With r2SCAN + spin-orbit coupling, we obtain for electrons in Ca2AgSi3 in Fmmm (remark: The undoped crystal's own electrons and holes change the coefficient by 10 μV/K or more up to 10²⁰ per cm³ at 300 K, up to 10²¹ at 600 K and up to 10²¹ at 900 K, and the second set's often at heavier doping and lower temperature too. Those values hang on the overlap, and on giving electrons and holes the same relaxation time. r2SCAN can close a real gap. HSE06 gives these bands no gap) a thermopower at 600 K for a doping level of 1e+18 cm⁻³ of -10 uV/K, a thermopower at 600 K for a doping level of 1e+19 cm⁻³ of -10 uV/K, a thermopower at 600 K for a doping level of 1e+20 cm⁻³ of -10 uV/K and a thermopower at 600 K for a doping level of 1e+21 cm⁻³ of -23 uV/K.
Calculations on electrons in KCaBe2(BO3)2F in P-31c with HSE06 + spin-orbit coupling yield a thermopower at 600 K for a doping level of 1e+18 cm⁻³ of -513 uV/K, a thermopower at 600 K for a doping level of 1e+19 cm⁻³ of -318 uV/K and a thermopower at 600 K for a doping level of 1e+20 cm⁻³ of -143 uV/K.
With r2SCAN + spin-orbit coupling, we obtain for electrons in AgHgAsS3 in Cc a thermopower at 600 K for a doping level of 1e+18 cm⁻³ of -531 uV/K, a thermopower at 600 K for a doping level of 1e+19 cm⁻³ of -334 uV/K, a thermopower at 600 K for a doping level of 1e+20 cm⁻³ of -150 uV/K and a thermopower at 600 K for a doping level of 1e+21 cm⁻³ of -57 uV/K.
Calculations on holes in CuGaSnSe4 in I-4 with r2SCAN + spin-orbit coupling (remark: The undoped crystal's own electrons and holes change the coefficient by 10 μV/K or more up to 10¹⁹ per cm³ at 900 K, and the second set's often at heavier doping and lower temperature too. Those values hang on the gap, and on giving electrons and holes the same relaxation time. r2SCAN usually makes a gap too narrow. HSE06 gives these bands a gap of 1.31 eV) yield a thermopower at 600 K for a doping level of 1e+18 cm⁻³ of 681 uV/K, a thermopower at 600 K for a doping level of 1e+19 cm⁻³ of 489 uV/K, a thermopower at 600 K for a doping level of 1e+20 cm⁻³ of 298 uV/K and a thermopower at 600 K for a doping level of 1e+21 cm⁻³ of 139 uV/K.
Calculations on electrons in BaGaGeH in P3m1 with HSE06 + spin-orbit coupling yield a thermopower at 600 K for a doping level of 1e+18 cm⁻³ of -547 uV/K, a thermopower at 600 K for a doping level of 1e+19 cm⁻³ of -357 uV/K, a thermopower at 600 K for a doping level of 1e+20 cm⁻³ of -190 uV/K and a thermopower at 600 K for a doping level of 1e+21 cm⁻³ of -58 uV/K.
Calculations on electrons in Cs2PtF6 in P-3m1 with HSE06 + spin-orbit coupling (remark: The electrons are so heavy that they may hop rather than move in bands, which the calculation assumes) yield a thermopower at 600 K for a doping level of 1e+18 cm⁻³ of -802 uV/K, a thermopower at 600 K for a doping level of 1e+19 cm⁻³ of -604 uV/K, a thermopower at 600 K for a doping level of 1e+20 cm⁻³ of -405 uV/K and a thermopower at 600 K for a doping level of 1e+21 cm⁻³ of -207 uV/K.
Calculations on electrons in Ca2BN2H in Pnma with r2SCAN + spin-orbit coupling yield a thermopower at 600 K for a doping level of 1e+18 cm⁻³ of -684 uV/K, a thermopower at 600 K for a doping level of 1e+19 cm⁻³ of -486 uV/K, a thermopower at 600 K for a doping level of 1e+20 cm⁻³ of -291 uV/K and a thermopower at 600 K for a doping level of 1e+21 cm⁻³ of -117 uV/K.
Calculations on holes in La2Bi2Ti3O12 in Fmm2 with r2SCAN + spin-orbit coupling yield a thermopower at 600 K for a doping level of 1e+18 cm⁻³ of 806 uV/K, a thermopower at 600 K for a doping level of 1e+19 cm⁻³ of 608 uV/K, a thermopower at 600 K for a doping level of 1e+20 cm⁻³ of 410 uV/K and a thermopower at 600 K for a doping level of 1e+21 cm⁻³ of 220 uV/K.
Calculations on holes in LiSr3SbO6 in R-3c with HSE06 + spin-orbit coupling yield a thermopower at 600 K for a doping level of 1e+18 cm⁻³ of 777 uV/K, a thermopower at 600 K for a doping level of 1e+19 cm⁻³ of 579 uV/K, a thermopower at 600 K for a doping level of 1e+20 cm⁻³ of 381 uV/K and a thermopower at 600 K for a doping level of 1e+21 cm⁻³ of 190 uV/K.
With r2SCAN + spin-orbit coupling, we obtain for electrons in Hf3Pd4As4 in Pm (remark: The undoped crystal's own electrons and holes change the coefficient by 10 μV/K or more up to 10²⁰ per cm³ at 300 K, up to 10²¹ at 600 K and up to 10²¹ at 900 K, and the second set's often at heavier doping and lower temperature too. Those values, of which some even have their sign reversed, hang on the overlap, and on giving electrons and holes the same relaxation time. r2SCAN can close a real gap. HSE06 gives these bands no gap) a thermopower at 600 K for a doping level of 1e+18 cm⁻³ of 0 uV/K, a thermopower at 600 K for a doping level of 1e+19 cm⁻³ of -1 uV/K, a thermopower at 600 K for a doping level of 1e+20 cm⁻³ of -11 uV/K and a thermopower at 600 K for a doping level of 1e+21 cm⁻³ of -40 uV/K.
With HSE06 + spin-orbit coupling, we obtain for holes in ZnGaAlO4 in Imma a thermopower at 600 K for a doping level of 1e+18 cm⁻³ of 854 uV/K, a thermopower at 600 K for a doping level of 1e+19 cm⁻³ of 655 uV/K, a thermopower at 600 K for a doping level of 1e+20 cm⁻³ of 457 uV/K and a thermopower at 600 K for a doping level of 1e+21 cm⁻³ of 263 uV/K.
With HSE, we obtain for electrons in DyPt3B in P4mm a thermopower at 600 K for a doping level of 1e+18 cm⁻³ of 3 uV/K, a thermopower at 600 K for a doping level of 1e+19 cm⁻³ of 2 uV/K, a thermopower at 600 K for a doping level of 1e+20 cm⁻³ of 2 uV/K and a thermopower at 600 K for a doping level of 1e+21 cm⁻³ of -2 uV/K.
With r2SCAN + spin-orbit coupling, we obtain for holes in Na6Be8O11 in P-1 a thermopower at 600 K for a doping level of 1e+18 cm⁻³ of 795 uV/K, a thermopower at 600 K for a doping level of 1e+19 cm⁻³ of 596 uV/K, a thermopower at 600 K for a doping level of 1e+20 cm⁻³ of 398 uV/K and a thermopower at 600 K for a doping level of 1e+21 cm⁻³ of 200 uV/K.
Calculations on electrons in MgGe2O5 in C2/c with HSE06 + spin-orbit coupling yield a thermopower at 600 K for a doping level of 1e+18 cm⁻³ of -439 uV/K, a thermopower at 600 K for a doping level of 1e+19 cm⁻³ of -246 uV/K and a thermopower at 600 K for a doping level of 1e+20 cm⁻³ of -89 uV/K.
With HSE06 + spin-orbit coupling, we obtain for holes in Pb2WO5 in C2/m a thermopower at 600 K for a doping level of 1e+18 cm⁻³ of 689 uV/K, a thermopower at 600 K for a doping level of 1e+19 cm⁻³ of 490 uV/K, a thermopower at 600 K for a doping level of 1e+20 cm⁻³ of 292 uV/K and a thermopower at 600 K for a doping level of 1e+21 cm⁻³ of 95 uV/K.
With r2SCAN + spin-orbit coupling, we obtain for holes in ordered Hf0.5Ti0.5O2 in I41md a thermopower at 600 K for a doping level of 1e+18 cm⁻³ of 676 uV/K, a thermopower at 600 K for a doping level of 1e+19 cm⁻³ of 477 uV/K, a thermopower at 600 K for a doping level of 1e+20 cm⁻³ of 282 uV/K and a thermopower at 600 K for a doping level of 1e+21 cm⁻³ of 112 uV/K.